Calculated properties

We ran Boltzmann transport at a constant relaxation time (r2SCAN's bands fitted to HSE06's, with spin-orbit coupling) on vacancy-ordered double perovskite Cs2TiCl6 and found that its conductivity mass with 10²¹ holes per cm³ at 600 K is 3.18 mₑ, its Seebeck coefficient with 10²¹ holes per cm³ at 600 K from the bands alone is 216 μV/K, its ratio of the best axis's peak power factor with electrons at 600 K to the worst axis's at that doping is 1.0, its ratio of the best axis's peak power factor with holes at 600 K to the worst axis's at that doping is 1.0, its complexity factor with 10²¹ electrons per cm³ at 600 K is 0.5 and its complexity factor with 10²¹ holes per cm³ at 600 K is 2.3.